Computed values

Crystal; System; Method; Remark; C_Q(¹⁷O) [MHz]
InGaZnO4 in the amorphous state; "O atom (bonded to 2 In and 1 Ga; 2.85 Å from the defect) at an O vacancy holding two H (charge +2; as one H on metal and a hydroxyl; the missing O was bonded to 1 In, 1 Ga and 1 Zn; nearest metals Ga at 1.8 Å, In at 2.4 Å, Zn at 2.5 Å, Zn at 3.0 Å and Ga at 3.6 Å)"; HSE06 on r2SCAN geometries; "such values missed their lab check; a learned potential made the glass"; 4.72